compound  space group  system  theory  remark  distance from Ta to As (the 4 nearest As) [Å]
cubic indium monoarsenide  F-43m, No. 216  tantalum substituting for indium (Ta_In), net charge +2 e  GGA-PBEsol  from a small supercell, whose images affect the defect strongly  2.49